First-principles data

amorphous InGaZnO4 of low density (4.75 g/cm³), O atom (bonded to 3 In and 1 Ga; 3.38 Å from the defect) at an O vacancy holding one H (charge +1; as H on metal; the missing O was bonded to 2 In and 1 Zn; nearest metals In at 1.7 Å, In at 2.4 Å, Ga at 3.1 Å, Zn at 3.3 Å and In at 3.6 Å) by HSE06 on r²SCAN geometries (remark: such values missed their lab check; a learned potential made the glass) => ¹⁷O NMR quadrupolar coupling parameter C_Q 2.64 MHz